Compound, Space group, System, Theory, Remark, ⁹¹Zr quadrupole coupling constant CQ [MHz]
monoclinic ZrO2, No. 14, "nearest-neighbor C_O–C_O pair, charge -1, spin 1/2, on the O site with 4 Zr at a mean 2.21 Å and the O site with 3 Zr at a mean 2.09 Å, about C1 symmetry, nucleus: Zr with 6 O at 2.08 to 2.29 Å and 1 C at 2.38 Å, 3.72 Å from the atom with the most spin", PBEsol on HSE06 geometries, not checked against measurements; this charge is never the stable one, -32.3